First-principles data

r2SCAN molecular dynamics run on OH/H-terminated Si(100)-(2×1) (one of each per dimer, all OH on the same side of the row) after replacement of 1.7 OH per nm² by Cl, recoil ejection of Cl from the surface, 1.18 nm² slab at 0 K, Cl launched at 5.115 eV along the outward normal from 0.10 Å below the top atom, 1 bond to substrate Si, single run finished: force on chlorine directed back towards the surface at 10.3 fs = 2.37 eV/Å, force on chlorine directed back towards the surface at 22.3 fs = 2.11 eV/Å, force on chlorine directed back towards the surface at 34.3 fs = 1.71 eV/Å, force on chlorine directed back towards the surface at 50.8 fs = 1.24 eV/Å, force on chlorine directed back towards the surface at 70.3 fs = 0.56 eV/Å